Computed values

DFT (r2SCAN) run on a-InGaZnO (In:Ga:Zn = 1:3:6), Ga atom (bonded to 4 O; 3.97 Å from the defect) at an O vacancy (charge +2; the missing O was bonded to 4 Zn; nearest metals Zn at 2.4 Å, Zn at 2.8 Å, Zn at 3.0 Å, Zn at 3.1 Å and Ga at 3.6 Å) (remark: such values missed their lab check; a learned potential made the glass; includes a lasting rearrangement of the glass; the sign means little, as η is near 1) finished: quadrupole coupling C_Q of ⁷¹Ga = 9.0 MHz, field-gradient asymmetry η = 0.97
DFT (r2SCAN) run on 4H-SiC, interstitial tungsten, 4H polytype, charge +4, atom: Si with 3 C at 1.75 to 1.90 Å, 1 W at 2.26 Å and 1 Si at 2.63 Å, 2.3 Å from the defect finished: Bader charge of Si (ground state) = 2.52 e
DFT (r2SCAN) run on tetragonal PbTiO3 (P4mm, #99), erbium atom occupying a titanium lattice site (remark: this charge state isn't settled) finished: Bader charge of the Er atom (defect charge +1) = 2.18 e
PW6B95-D3(BJ)//ωB97X-D3(BJ) run on product complex of the gas-phase abstraction Co(acac)2 + OH → Co(CH3C(O)CHC(CH2)O)(acac) + H2O, quintet; acac: acetylacetonate (remark: not checked against measurements) finished: enthalpy at 298 K relative to the separated reactants = -124.3 kJ/mol
DFT (r2SCAN) run on oxygen vacancy (V_O) close to the interface between amorphous HfO2 and amorphous SiO2, 0.8 Å into the a-SiO2 from interface 1 (remark: one site in one model; a metastable level in HSE06; a nearby site is lower; a lower state of another sort isn't counted; the same calculation in HSE06 missed its lab check) finished: transition level above valence band of amorphous HfO2 (+2/+1) = 1.62 eV
DFT (r2SCAN) run on polar Pca2₁ phase of Hf0.5Zr0.5O2 with 12.5 cat.% La and F on 6.25% of anion sites, no applied stress, random alloy modelled by one Hf14Zr14La4O60F4 SQS, single-domain, axis convention: 1 the longest axis, 3 parallel to P on the fluorite-referenced branch (remark: not checked against measurements) finished: piezoelectric constant e33 = -1.31 C/m², piezoelectric constant e31 = -1.96 C/m², piezoelectric constant e32 = -1.23 C/m², piezoelectric constant e15 = -0.28 C/m², piezoelectric constant e24 = 0.61 C/m²
r2SCAN ΔSCF run on amorphous In-Zn mixed oxide with a molar In-to-Zn ratio of 1:2, O atom (neighbours Zn at 1.98 Å (which has 4 O), Zn at 2.01 Å (3 O), In at 2.14 Å (6 O), In at 2.15 Å (6 O); 2.64 Å from the defect) at an O vacancy holding one H (charge -1; as H on metal; the missing O was bonded to 4 Zn; nearest metals Zn at 1.7 Å, Zn at 1.7 Å, Zn at 1.9 Å, Zn at 2.3 Å and Zn at 3.2 Å) (remark: not checked against measurements; a learned potential made the glass; it may ionize in a larger cell; metals trap two of the electrons, and in HSE06 such forms are almost never as stable as charge +1; without the cell's charged background, about 0.2 eV higher per unit of positive charge) finished: core-level O 1s binding-energy shift (relative to its element's mean in the defect-free film) = -0.09 eV
RPBE//rev-vdW-DF2 run on overall reaction Ti(CH3CH(CH3)O)4(g) + 2 SiH3Cl(g) → TiSi2(s) + 4 CH3C(CH3)O(g) + 4 H2(g) + 2 HCl(g) (remark: this method missed its lab check, putting depositions too far uphill) finished: electronic reaction energy = 5.75 eV, reaction free energy with each gas at 1 bar (200 °C) = 0.24 eV, reaction free energy with each gas at 1 bar (300 °C) = -0.74 eV, reaction free energy with each gas at 1 bar (400 °C) = -1.73 eV
r2SCAN+rVV10 run on α-cristobalite SiO2(101) surface with 4.9 single silanol groups per nm², band of the O-H stretch of hydrogen-bonded OH bonded to Si (the higher in wavenumber of 2 such; one mode per cell) at the reacting site after the step O-H* + SiMe3(NEt2) → O-SiMe2(NEt2)* + CH4, cell area 1.6 nm² (remark: the product may have lower forms) finished: mean length of the stretching bonds = 0.975 Å, Cartesian force constant between the bond's two atoms (along the bond) = 44.2 eV/Å², hydrogen-bond length from H to O = 2.07 Å
HSE06 on r2SCAN geometries run on amorphous Ga-Zn mixed oxide with a molar Ga-to-Zn ratio of 2:1, O atom (bonded to 2 Ga and 1 Zn; 2.70 Å from the defect) at interstitial H (charge -1; as a hydroxyl; nearest metals Ga at 2.4 Å, Zn at 2.6 Å, Zn at 2.7 Å, Zn at 3.1 Å and Ga at 3.2 Å) (remark: such values missed their lab check; a learned potential made the glass; metals trap two of the electrons; the sign means little, as η is near 1) finished: quadrupole coupling C_Q of ¹⁷O = 5.60 MHz
DFT (r2SCAN) run on a-InGaZnO (In:Ga:Zn = 1:3:2), O atom (bonded to 2 In and 1 Ga; 3.25 Å from the defect) at an O vacancy (charge +2; the missing O was bonded to 1 In, 2 Ga and 1 Zn; nearest metals In at 2.1 Å, Zn at 2.3 Å, Ga at 2.4 Å, Ga at 2.4 Å and In at 2.8 Å) (remark: such values missed their lab check; a learned potential made the glass) finished: quadrupole coupling C_Q of ¹⁷O = 4.29 MHz, field-gradient asymmetry η = 0.37
r2SCAN molecular dynamics run on Si(110) with one Si-H bond per outermost atom, of which 2.4 per nm² are converted to Si-F, recoil ejection of SiF from the surface, T = 0 K, supercell area 1.25 nm², one trajectory following a 10.07 eV outward normal recoil of the whole SiF species, with its Si atom 1.31 Å deeper than the topmost atom and 3 Si–Si bonds to the surface finished: kinetic energy of the SiF along the normal (at 92.09 fs) = 1.06 eV, kinetic energy of the SiF along the normal (at 119.09 fs) = 0.71 eV